DFT results

Calculations on a single C atom interacting with a perfect free-standing monolayer of 1H-WSe$_{2}$ (at a site where it displaces an atom of the sheet) with r²SCAN+rVV10 (remark: bonds of the sheet break open) yield a distance from the midplane of the sheet of 1.10 angstrom, an in-plane distance from the defect centre of 1.91 angstrom, a minimum guest-to-sheet carbon–selenium distance r$_{min}$ of 1.82 angstrom and a minimum guest-to-sheet carbon–tungsten distance r$_{min}$ of 2.16 angstrom.
Calculations on individual Ti atom on a free-standing 1H-MoSe$_{2}$ membrane with a hole of one Mo atom and the six Se atoms bonded to it (at the preferred binding site) with r²SCAN+rVV10 yield a distance from the sheet's mid-plane of 0.08 angstrom and a Ti magnetic moment (Hirshfeld) of 0.00 μB.
With r²SCAN+rVV10, we obtain for isolated Ca atom on a suspended pristine 1H-MoSe$_{2}$ monolayer (at its adsorption site) (remark: this method missed its lab check) a distance from the sheet's mid-plane of 3.70 angstrom.
Calculations on one Cl atom on suspended monolayer hexagonal BN with a single B vacancy, its 3 rim atoms substituted with O (at its landing site) with r²SCAN+rVV10 yield a distance from the midplane of the sheet of 2.54 angstrom, a partial charge on Cl (Bader) of -0.30 e, a magnetic moment of Cl inside the projector-augmented-wave sphere of 0.50 μB, a minimum guest-to-sheet chlorine–nitrogen distance r$_{min}$ of 2.54 angstrom, a minimum guest-to-sheet chlorine–boron distance r$_{min}$ of 2.91 angstrom and a maximum displacement magnitude u$_{max}$ among sheet atoms of 0.06 angstrom.
With r²SCAN+rVV10, we obtain for one N atom on free-standing graphene with a six-atom hole (one ring) whose 6 rim atoms are replaced by O (at the transition state for passing through) (remark: bonds of the sheet break open) a distance from the midplane of the sheet of 0.58 angstrom, a partial charge on N (Bader) of -1.41 e, a magnetic moment of N inside the projector-augmented-wave sphere of 0.00 μB, a minimum guest-to-sheet nitrogen–carbon distance r$_{min}$ of 1.30 angstrom, a maximum displacement magnitude u$_{max}$ among sheet atoms of 1.44 angstrom and an energy penalty for distortion of the host sheet of 6.00 eV.
Calculations on one Mg atom on suspended single-layer 1H-WSe$_{2}$ with two adjacent Se2 double vacancies, each an empty column (at the energy maximum along the penetration reaction coordinate) with r²SCAN+rVV10 yield a distance from the sheet's mid-plane of 3.62 angstrom, an atoms-in-molecules (AIM) charge on Mg of 0.96 e, a Mg magnetic moment (Hirshfeld) of 0.73 μB, a M$_{tot}$ of 0.0 μB, a distance of closest approach between Mg and Se atoms of 2.60 angstrom and a structural deformation energy of the sheet of 0.56 eV.
Calculations on one Hf atom on free-standing monolayer h-BN with a four-atom hole (one N and its three neighbours) whose 6 rim atoms are replaced by O (at the transition state for passing through) with r²SCAN+rVV10 yield a distance from the sheet's mid-plane of 0.02 angstrom, an atoms-in-molecules (AIM) charge on Hf of 0.74 e, a Hf magnetic moment (Hirshfeld) of 1.95 μB, a M$_{tot}$ of 2 μB, a distance of closest approach between Hf and O atoms of 2.40 angstrom and a distance of closest approach between Hf and B atoms of 2.79 angstrom.
Calculations on one Re atom on free-standing monolayer 1T-PtSe2 with two Se vacancies, one in each face and as close as they can be (where it lands) with r²SCAN+rVV10 (remark: this method missed its lab check) yield a distance from the sheet's mid-plane of 1.25 angstrom.
Calculations on one F atom on free-standing graphene with an O-substituted divacancy (4 rim atoms replaced) (at its landing site) with r²SCAN+rVV10 yield a distance from the midplane of the sheet of 1.72 angstrom, a partial charge on F (Bader) of -0.62 e, a magnetic moment of F inside the projector-augmented-wave sphere of 0.00 μB, a minimum guest-to-sheet fluorine–carbon distance r$_{min}$ of 1.46 angstrom, a maximum displacement magnitude u$_{max}$ among sheet atoms of 0.40 angstrom and a net spin magnetisation of 0.00 μB.
Calculations on one Br atom on a free-standing trigonal-prismatic (1H) WSe$_{2}$ monolayer with one missing Se in each face at the closest possible spacing (at its landing site) with r²SCAN+rVV10 yield a distance from the midplane of the sheet of 1.93 angstrom, a partial charge on Br (Bader) of -0.43 e, a magnetic moment of Br inside the projector-augmented-wave sphere of 0.00 μB, a minimum guest-to-sheet bromine–tungsten distance r$_{min}$ of 2.57 angstrom, a maximum displacement magnitude u$_{max}$ among sheet atoms of 0.26 angstrom and a net spin magnetisation of 1 μB.